Calculated properties

At the PBE level, the (111) surface of bcc In (thickness t = 8.6 Å) (remark: doubtful: it includes the strain energy of another functional's geometry) shows a surface energy γ of 0.33 J/m2. Experiment gives In (I4/mmm) a mean surface energy of 0.674 J/m² (high temperature, near melting point).
According to PBE, PbCdTeSO6 (Pm) (remark: doubtful: it includes the strain energy of another functional's geometry) has a ΔH_mix relative to PbCdS₂O₆ (Pm) and PbCdTe₂O₆ (Pm) of 4.626 meV per atom.